GGA-PBE gives cubic In1 Li3 Sr1 Te4 (#215) a min. optical phonon freq. at Γ (imag. as negative) of 44.81 cm-1 and a double refraction (ne − no) of 0.000.

rev-vdW-DF2 gives orthorhombic boron nitride (BN) (#42) (+2.4% biaxial strain in the (010) plane) a min. optical phonon freq. at Γ (imag. as negative) of 751.2 cm-1.

Tersoff (force field) predicts that hexagonal-diamond germanium (-1.5% uniaxial strain along [11-20]) has a min. optical phonon freq. at Γ (imag. as negative) of 111.5 cm-1.

DFT-LDA gives hexagonal cobalt(II) selenide (CoSe) (#194) a min. optical phonon freq. at Γ (imag. as negative) of 110.5 cm-1.